Task: estimate the RPBE//rev-vdW-DF2 result for CH2C(C)CC* → CH2CCC* + C* on Ru(0001).
Answer: activation barrier from the adsorbed reactant 1.09 eV

Q: What does rev-vdW-DF2 give for the reaction CCO* → C2* + O* on Mo(111) (remark: this method missed its lab check)?
A: The activation barrier from the adsorbed reactant is 0.66 eV.